First-principles data

crystal & case & theory & mean atomic charge of Mg from Bader analysis [e] & mean atomic charge of Hf from Bader analysis [e] & mean atomic charge of Zr from Bader analysis [e] & mean atomic charge of O from Bader analysis [e] \\
\hline
polar orthorhombic (Pca21) Hf0.5Zr0.5O2 with Mg on 6.25% of the cation sites and compensating vacancies on 3.12% of the O sites & clamped to the polar phase's (111) plane at 0% biaxial strain, in its own lowest orientation, one quasi-random Hf15Zr15Mg2O62 cell & r2SCAN+rVV10 & 1.77 & 2.72 & 2.69 & -1.37 \\